DFT results

r2SCAN+D3(BJ)-ATM predicts that Sr2ZrTaO6 (Fm-3m) has a DOS near EF (about ±0.4 eV) of 0.187 states/eV per atom.
hybrid DFT (HSE06) predicts that a neutral B interstitial in Ti3Al (I4/mmm) (36-atom cell) has a DOS near EF (about ±0.4 eV) of 0.638 states/eV per atom.
HISS predicts that a Hf-on-Ta substitution in 2H-TaS2 (1-in-8 replacement) (remark: doubtful: the cells may differ in a second way, such as a distortion that only some of them made, so their differences needn't come from the stated change) has a DOS near EF (about ±0.4 eV) of 0.348 states/eV per atom.
DFT (LDA) predicts that N substituting for O in a sheet of SnO (5.56% N) has a DOS near EF (about ±0.4 eV) of 0.158 states/eV per atom.
DFT-PBEsol gives Mn substituting for Ni (site 1 of 2) in FePdNi6 (P-6m2) (1 in 18) a DOS near EF (about ±0.4 eV) of 1.179 states/eV per atom, a spin polarization near EF of -52.66 %, a total magnetization of the cell of 23.52 μB and a maximum local spin moment of 3.105 μB.
DFT (r2SCAN) predicts that Ta2Mo5 (R-3m) has a DOS near EF (about ±0.4 eV) of 0.461 states/eV per atom.
DFT (r2SCAN) predicts that a P-on-N substitution (site 1 of 6) in TaZr2Hf3N6 (P3m1, trigonal) (16.7% P doping) has a DOS near EF (about ±0.4 eV) of 0.301 states/eV per atom.
HISS predicts that a Hf-on-Ca substitution in Al2LaCaSi2 (P-3m1, trigonal) (1-in-4 replacement) has a DOS near EF (about ±0.4 eV) of 0.256 states/eV per atom.
r2SCAN+D3(BJ)-ATM+SOC predicts that Cu2GeTe3 (Imm2) has a DOS near EF (about ±0.4 eV) of 0.190 states/eV per atom.
DFT (r2SCAN) predicts that CuAgCo (P2/m, monoclinic) has a DOS near EF (about ±0.4 eV) of 0.534 states/eV per atom, a spin polarization near EF of -48.73 % and a maximum local spin moment of 2.057 μB.
DFT (r2SCAN) predicts that Co substituting for Ni (3-fold site) in IrNi2AgO6 (R3) (12.5% Co) (remark: doubtful) has a DOS near EF (about ±0.4 eV) of 0.583 states/eV per atom, a spin polarization near EF of 3.78 %, a total magnetization of the cell of 10.18 μB and a maximum local spin moment of 2.404 μB.
rev-vdW-DF2 gives Ga substituting for B in Mo5B2P (Fmmm) (1 in 8) a DOS near EF (about ±0.4 eV) of 0.655 states/eV per atom.
rSCAN gives CaAuBi (R-3m) a DOS near EF (about ±0.4 eV) of 0.168 states/eV per atom.
HSE12s gives CrSc6Te2 (P-62m, hexagonal) a DOS near EF (about ±0.4 eV) of 0.660 states/eV per atom.
DFT-PBEsol gives a Sn-on-Al substitution in AlFe4Si3 (P4/mmm, tetragonal) (1-in-4 replacement) a DOS near EF (about ±0.4 eV) of 0.408 states/eV per atom.
DFT-PBEsol gives an Al-on-Ge substitution in GeCr2VSe6 (R3, rhombohedral) (1-in-4 replacement) a DOS near EF (about ±0.4 eV) of 0.430 states/eV per atom, a spin polarization near EF of 68.93 %, a total magnetization of the cell of 29.14 μB and a maximum local spin moment of 2.828 μB.
vdW-DF2 gives Ag2Pt3Cu3 (R-3m) a DOS near EF (about ±0.4 eV) of 0.421 states/eV per atom.
DFT (LDA) predicts that a neutral Ag vacancy (6-fold site) in Al7Ag4Ca3 (P-1, triclinic) (periodic cell with 28 atoms) has a DOS near EF (about ±0.4 eV) of 0.402 states/eV per atom.
hybrid DFT (HSE06) gives an As-on-Ge substitution in PtCaGeSi2 (I4mm, tetragonal) (1-in-9 replacement) a DOS near EF (about ±0.4 eV) of 0.235 states/eV per atom.
vdW-DF3-opt1 predicts that RhTa (P4/nmm, tetragonal) has a DOS near EF (about ±0.4 eV) of 0.851 states/eV per atom.
r2SCAN+SOC gives neutral W on the Ta site (next to 1 Nb, 3 Ta and 4 W) in ordered Ta0.6Nb0.4W (P2/m, monoclinic) (periodic cell with 40 atoms) a DOS near EF (about ±0.4 eV) of 0.734 states/eV per atom.
SOGGA gives a Cr-on-Si substitution in TiSi2 (P3_212, trigonal) (1-in-18 replacement) a DOS near EF (about ±0.4 eV) of 0.517 states/eV per atom.
DFT (LDA) predicts that a P-on-C substitution (site 1 of 3) in Si4C3Ge (Pmn2_1, orthorhombic) (1-in-12 replacement) has a DOS near EF (about ±0.4 eV) of 0.145 states/eV per atom.
HSE12s predicts that Pd8Sc (C2/m, monoclinic) has a DOS near EF (about ±0.4 eV) of 0.691 states/eV per atom.